First-principles data

CH3 adsorbed on Ir(111) precovered with 7.8 Cl per nm², 1.03 nm² cell
functional: rev-vdW-DF2
remark: the layer rearranges into a higher form than its reference, and a lower one may exist; the search may have missed a lower arrangement of the layer
shortest C–Ir bond length between adsorbate and surface: 2.12 Å
internal C-H bond length of the adsorbate: 1.10 Å